Q: What does HSE06 give for TmCuMo2O8 (thulium copper molybdenum oxide) [C2/c] (remark: 4f levels left out)?
A: The calculated band gap is 1.35 eV.

Task: estimate the r2SCAN result for CaMgF4 (calcium magnesium fluoride) [C2/c].
Answer: shear modulus 43 GPa and E 111 GPa